DFT results

Compound, Space group, Case, Theory, Remark, Result
diamond cubic Si, Fd-3m, "interstitial Y, charge 0, spin 3/2, about Td symmetry, nucleus: Y with 10 Si at 2.56 to 2.84 Å, part of the defect and with the most spin", r2SCAN on HSE06 geometries, the ground state is unsure; probably depends on the cell's size, net unpaired spin inside the atomic Voronoi polyhedron 0.395 electrons
4H-SiC, -, "fluorine substitutional on carbon (FC), 4H polytype, charge 0, spin 1/2, on the quasi-cubic site of C, about Cs symmetry, nucleus: Si with 4 C at 1.88 to 1.89 Å, 2.87 Å from the atom with the most spin, mean of 2 alike", HSE06, -, net unpaired spin inside the atomic Voronoi polyhedron 0.008 electrons; l = 0 projected spin population in the atom's PAW sphere 0.002 electrons; net p-electron spin within the atom's projector augmented-wave sphere 0.002 electrons